First-principles data

Cu8Al2Si in C2/m by r2SCAN meta-GGA → crystallographic density Dx 7.43 g/cm3, energy above the lowest-energy combination of other phases 32 meV/atom, energy of cohesion 4.05 eV/atom, total DOS at the Fermi energy 0.25 per eV per atom